Simulation summary

r2SCAN ΔSCF on r2SCAN+rVV10 geometries gives a surface Hf atom (bonded to 4 F and O, and to 2 O of the adsorbate; 0.3 Å above the adsorbate-free surface's top heavy atom) beside intact adsorbed Si(OEt)4 on fluorinated monoclinic HfO₂(1̄11) surface (18.3 F/nm²) (coverage 0.76 per nm²) (remark: its lab check passed, but had no case like this; the surface is metastable, as it has a lower form; a bond of the surface opens; less sure for a transition metal in a compound) a Hf 4f7/2 core-level shift with respect to the substrate line of 0.85 eV, an initial-state contribution to the Hf 4f7/2 core-level shift relative to the substrate peak of 0.16 eV and a final-state relaxation term in BE(Hf 4f7/2) − BE(substrate Hf 4f7/2) of 0.69 eV.